Compound; Symmetry; System; Functional; Remark; Result
Si segregant at the Ti-terminated Ru(0001)/TiN(111) coincidence interface; -; Γ = 1/1.01 atoms/nm², 16:13 interface supercell, twisted by 13.9°, TiN lattice strained 0.3% and 0.3%; PBEsol; "the same calculation in r2SCAN missed its lab check; an idealized interface, with no sites tried inside the TiN; the conductor would break within itself first"; Rice-Wang change in the work of separation per solute atom (negative if embrittling) (solute on the Ru fracture surface) -0.54 eV
non-crystalline HfO₂ with 6.7 surface OH groups per square nanometer; -; "reaction Hf(NMe2)4 → HfC8H24N4(H)* (in which the surface's O-H bond parts, with what it took from the surface in brackets; Hf(NMe2)4 = tetrakis(dimethylamido)hafnium) at a full inhibitor layer of (diethylamino)trimethylsilane (bound by SiMe3(NEt2) + H* → SiC3H9* + C4H11N; 2.5 per nm²), less one molecule per cell,, lateral cell area: 1.19 nm²"; ωB97M-V//r2SCAN+rVV10; "not checked against measurements; a product has no bond to the surface, and might desorb; one patch of a glass that a learned potential made"; reaction energy (from the separated reactants to the adsorbed products) -0.94 eV
the gas-phase reaction AlMe2(NEtMe) → AlHMe2 + MeN=CHMe; -; -; transition-state theory on PBE0-D3(BJ); "not checked against measurements; the saddle lies below the separated products"; "log10 of the high-pressure rate constant in s⁻¹ (200 °C) -2.8; log10 of the high-pressure rate constant in s⁻¹ (300 °C) 0.0; log10 of the high-pressure rate constant in s⁻¹ (400 °C) 2.0"
loss of PF₃⁺ from gaseous IrCl(PF₃)₂⁺ to leave neutral IrCl(PF₃); -; -; ωB97M-V//ωB97X-D3(BJ); "not checked against measurements; includes a large, rough spin-orbit shift"; dissociation energy at 0 K 4.85 eV
ZrI4; C2/c; -; RPBE//rev-vdW-DF2; "not checked against measurements; has imaginary modes"; harmonic enthalpy of formation at 298 K (from solid Zr and I2 gas at 1 bar) -0.917 eV/atom
hydroxylated α-cristobalite SiO₂(101) surface with a single-silanol density of 4.9 OH/nm²; -; "etch step (*NH)2(*O)SiF + HF(g) + H2O(g) → (*NH)(*O)SiF2···*NH2 + H2O(g) (HF adding across the Si-N back bond, with H2O as the proton's relay; NH in place of two of the site's O neighbours), lateral cell area of 1.63 nm²"; transition-state theory on HSE06-D3(BJ)//r2SCAN+rVV10; r2SCAN+rVV10 missed its lab check on barriers; "log10 of the rate constant of crossing the barrier in s⁻¹ (from the adsorbed state, 25 °C) -3.8; log10 of the rate constant of crossing the barrier in s⁻¹ (from the adsorbed state, 250 °C) 2.8; log10 of the rate constant of crossing the barrier in s⁻¹ (from the adsorbed state, 600 °C) 6.3"
tetragonal tungsten silicide (WSi₂); I4/mmm, #139; one B atom captured by the Si monovacancy; RPBE on rescaled r2SCAN geometries; not checked against measurements; "log10 of the vacancies per host atom needed to trap half of the B (100 °C) -42.9; log10 of the vacancies per host atom needed to trap half of the B (400 °C) -24.2; log10 of the vacancies per host atom needed to trap half of the B (800 °C) -15.6"
Sn-substituted anatase TiO₂ (1 Sn on Ti sites per 8 formula units); -; (001) film at +2% biaxial strain, space group P2, the ideal anatase cell's axes a ≤ b; PBEsol on r2SCAN+rVV10 geometries; not checked against measurements; "mean Born effective charge of Ti along a 6.26 e; mean Born effective charge of Ti along b 6.26 e; mean Born effective charge of Ti along c 5.68 e; mean Born effective charge of Sn along a 4.80 e; mean Born effective charge of Sn along b 4.80 e; mean Born effective charge of Sn along c 4.74 e"
hydroxylated rutile SnO2(110), with 4.7 terminal OH and 4.7 bridging OH per nm², after adsorbing 6.2 HF per nm²; -; lateral cell area of 1.29 nm²; r2SCAN+rVV10; "from a provisional projection; sensitive to the slab's thickness"; "mean ICOHP of the intact back bonds to O before the modification (surface Sn bonded to 1 F of the added atoms) -4.54 eV; mean ICOHP of the intact back bonds to O after the modification (surface Sn bonded to 1 F of the added atoms) -4.64 eV"
CH₃CCH/Ni(111) adsorption system; -; -; RPBE//rev-vdW-DF2; the same calculation in rev-vdW-DF2 missed its lab check; "adsorption energy (negative if bound) -1.68 eV; formation energy (against CH4(g) and H2(g)) 3.29 eV"
hydrolysis of the Si–O bond of Si(OSiH₃)₂(CH₃)-OSiH₃ (a low-k organosilicate cluster model) in aqueous solution; -; associative mechanism, in pure water, 3 extra water molecules treated explicitly; r2SCAN-D4/SMD//B3LYP-D4; this method missed its lab check; "Gibbs energy of the reactant complex relative to the separated reactants (25 °C) 24.0 kJ/mol; Gibbs energy of the first transition state relative to the separated reactants (Si-O forms and 2 H transfers, 25 °C) 98.5 kJ/mol; Gibbs energy of the first intermediate relative to the separated reactants (adduct, 25 °C) 94.3 kJ/mol; Gibbs energy of the second intermediate relative to the separated reactants (adduct, 25 °C) 93.0 kJ/mol; Gibbs energy of the third transition state relative to the separated reactants (Si-O breaks and 3 H transfers, 25 °C) 95.1 kJ/mol; Gibbs energy of the product complex relative to the separated reactants (25 °C) 24.7 kJ/mol"
wurtzite ZnO doped with 50% Mg on the cation sites; -; cell and ions relaxed to zero stress, single Zn₂₄Mg₂₄O₄₈ SQS cell; r2SCAN; the same calculation in HSE06 missed its lab check; calculated band gap (counting any defect levels) 2.5 eV